Calculated properties

Crystal & Symmetry & System & Method & Remark & Result \\
\hline
monoclinic hafnium dioxide & P2_1/c & H_i-Y_Hf associate, total spin moment of 1 μB in the -1 charge state and 0 μB in the -2 charge state, with a metastable structure in the -1 charge state & DFT-r2SCAN & one charge is never the lowest (negative U); the pair isn't bound at some charges & configuration-coordinate difference ΔQ between the q = -1 and q = -2 equilibrium geometries 4.05 amu^½ Å; largest atomic displacement between the -1 and -2 charge states 0.46 Å \\
antipolar orthorhombic (Pbca) ZrO2 with Ti on 12.5% of the cation sites & - & clamped to the polar phase's (111) plane at +2% biaxial strain, in its own lowest orientation, one quasi-random Zr28Ti4O64 cell & HSE06 on r2SCAN+rVV10 geometries & not checked against measurements; the polar phase is strongly distorted & highest occupied electronic level measured from that of the polar Pca2_1 film, with energies lined up at the anions 0.06 eV; conduction-band-minimum shift from the polar Pca21 film's value, anion-aligned -0.27 eV \\
O vacancy plus added NH near the interface between amorphous Al2O3 and the amorphous InGaZnO4 beneath it & - & in the amorphous InGaZnO4, 1.5 Å away from interface 1 & DFT-HSE06 & one site in one model; the passivant doesn't stay bonded at the defect; this method missed its lab check & isotropic N-14 hyperfine coupling constant of the atom with the largest spin density, charge state +5 41.4 MHz \\
clean rutile GeO2(110) & - & ordered monolayer of the alcohol C12H26O (R-OH → RO* + H*, R = dodecyl, H* on a surface anion), coverage 3.74 molecules nm⁻², 2 per surface cell & rev-vdW-DF2 & this kind of calculation missed its lab check; sensitive to the slab's thickness; such changes were mostly too negative; protons moved, so the layer isn't quite the equation's product & work function shift relative to the uncoated surface, from the vacuum potential step in the absence of band bending -2.29 eV \\
Si3H8* dissociation into SiH3SiH2SiH2* and H* on the Si-terminated (112) surface of tetragonal WSi2 with 6.4 preadsorbed Br atoms per nm² & - & slab cell with a surface area of 1.24 nm² & rev-vdW-DF2 & the layer has a lower arrangement that the search missed; the surface itself rearranges; the layer rearranges into a higher form than its reference, and a lower one may exist; the saddle is mainly another motion than the bond's breaking & length of the breaking Si-H bond in the transition state 1.82 Å; imaginary frequency of the transition state (magnitude, rigid slab) 219 1/cm; transition-state net Bader charge of the adsorbate -0.17 e; ΔZPE‡ (forward) -0.03 eV \\
cubic Y2O3 & Ia-3 & Hf on Y's site next to Hf on Y's site, charge -1, spin 1/2, on the Y site with 6 O at a mean 2.28 Å and the Y site with 6 O at a mean 2.28 Å, about C1 symmetry, nucleus: O with 4 Y at 2.23 to 2.27 Å, 4.42 Å from the atom with the most spin & r2SCAN on HSE06 geometries & - & ¹⁷O quadrupolar coupling constant CQ -0.96 MHz; spin density integrated over the atom's Voronoi cell 0.061 electrons \\
reaction Ni(acac)2* → Ni(acac)* + acac* on Ni/Si-terminated NiSi(111) precovered with 7.8 Ni per nm² & - & 1.54 nm² cell, acac: acetylacetonate & rev-vdW-DF2 & this method missed its lab check on clean surfaces' barriers; the surface itself rearranges; DFT didn't follow the whole path; the clean surface's value is doubtful; it binds differently on the clean surface & coverage-induced shift of the transition-state energy from its clean-surface value, both relative to the gas phase 0.36 eV \\
bulk GaAs (F-43m) in which 1.56% of the gallium sites are occupied by zirconium (impurity density 3.4×10²⁰ cm⁻³) & - & neutral dopants on a regular lattice, r2SCAN cell of the dopant-free crystal, SOC off & TASK on r2SCAN geometries & not checked against measurements & total spin moment per impurity 1 μ_B; on-site magnetic moment of zirconium 0.62 μ_B; magnetic moment on the atoms neighboring Zr -0.10 μ_B \\